DFT results

formula	space group	case	theory	remark	result
θ-Al₂O₃	-	Hf_Al-N_O associate, charge -1, spin 1/2, on the Al site with 6 O at a mean 1.93 Å and the O site with 4 Al at a mean 1.93 Å, about Cs symmetry, nucleus: O with 3 Al at 1.78 to 1.83 Å, 3.2 Å from the atom with the most spin	r2SCAN on HSE06 geometries	-	quadrupole coupling eQVzz/h of ¹⁷O 3.22 MHz; net spin on the atom (in its Voronoi cell) 0.083 electrons
zircon-type ZrSiO₄	-	Al_Si center, charge +1, spin 1, about C2 symmetry, nucleus: O with 1 Si at 1.63 Å and 2 Zr at 2.14 to 2.28 Å, 2.81 Å from the atom with the most spin, mean of 2 alike	r2SCAN on HSE06 geometries	a lower, rearranged state exists	quadrupole coupling eQVzz/h of ¹⁷O -2.25 MHz; net spin on the atom (in its Voronoi cell) 0.035 electrons
polar orthorhombic HfO₂	Pca2₁	Mg_Hf-Si_Hf associate, charge -3, spin 1/2, about C1 symmetry, nucleus: O with 1 Si at 1.70 Å and 2 Hf at 2.08 to 2.23 Å, 1.7 Å from the atom with the most spin	HSE06	the electron may be partly the host's own; the sign means little, as η is near 1	quadrupole coupling eQVzz/h of ¹⁷O -3.64 MHz; field-gradient asymmetry η 1
cubic Y₂O₃	Ia3̄	V_O-V_Y associate, charge 0, spin 1/2, on the Y site with 6 O at a mean 2.28 Å, about C1 symmetry, nucleus: O with 3 Y at 2.12 to 2.22 Å, 3.28 Å from the atom with the most spin	PBEsol on HSE06 geometries	this charge is never the stable one; the sign means little, as η is near 1	quadrupole coupling eQVzz/h of ¹⁷O -2.01 MHz
tetragonal HfSiO₄	I4₁/amd	La_Hf-Y_Hf associate, charge 0, spin 1, about C1 symmetry, nucleus: O with 1 Si at 1.65 Å and 1 Hf at 2.09 Å, with the most spin	r2SCAN on HSE06 geometries	the defect's images may have set the spin's place	quadrupole coupling eQVzz/h of ¹⁷O -7.73 MHz; net spin on the atom (in its Voronoi cell) 0.495 electrons
beta-Ga₂O₃	-	Ti_Ga-V_Ga associate, charge +1, spin 1/2, on the Ga site with 4 O at a mean 1.84 Å and the Ga site with 4 O at a mean 1.84 Å, about C2 symmetry, nucleus: O with 4 Ga at 1.88 to 2.09 Å, 2.79 Å from the atom with the most spin, mean of 2 alike	r2SCAN on HSE06 geometries	the ground state is unsure; may be spin-contaminated	quadrupole coupling eQVzz/h of ¹⁷O -2.19 MHz; net spin on the atom (in its Voronoi cell) 0.025 electrons
HfZrO₄	Pc	Mg_Hf-Y_Hf associate, polar orthorhombic phase, Hf and Zr in alternate (001) planes, charge 0, spin 1/2, about C1 symmetry, nucleus: O with 2 Zr at 2.03 to 2.06 Å and 1 Y at 2.25 Å, 2.66 Å from the atom with the most spin	r2SCAN on HSE06 geometries	a lower, rearranged state exists	quadrupole coupling eQVzz/h of ¹⁷O 1.04 MHz; net spin on the atom (in its Voronoi cell) 0.034 electrons
cubic MgO	Fm3̄m	F_O-V_Mg associate, charge +2, spin 3/2, about C2v symmetry, nucleus: O with 6 Mg at 2.08 to 2.14 Å, 5.12 Å from the atom with the most spin, mean of 2 alike	r2SCAN on HSE06 geometries	HSE06, which gave the structure, may spread the hole too far	quadrupole coupling eQVzz/h of ¹⁷O -0.76 MHz; net spin on the atom (in its Voronoi cell) 0.039 electrons